{"formula": "alpha-As2Te3", "sg": "C2/m", "case": "Pt-on-As substitution (6-fold site), 1 in 12", "xc": "r²SCAN+D3(BJ)", "substitution energy [eV]": -0.50}